We ran r²SCAN+rVV10 shifted to the HSE06 gap on NiGa₂Se₄ [#164] and found that its long-wavelength refractive index is 2.86, its high-frequency dielectric constant is 8.20, its refractive index n (λ = 589 nm) is 3.52, its long-wavelength birefringence is 0.060, its Δn at 589 nm is 0.497 and its direct optical absorption onset E_onset at 1 μm⁻¹ is 1.91 eV.
We ran r²SCAN+rVV10 shifted to the HSE06 gap on AgCd₃Cl₈ [#12] and found that its long-wavelength refractive index is 2.10, its high-frequency dielectric constant is 4.40, its refractive index n (λ = 589 nm) is 1.83, its long-wavelength birefringence is 0.216, its Δn at 589 nm is 0.265 and its direct optical absorption onset E_onset at 1 μm⁻¹ is 1.38 eV.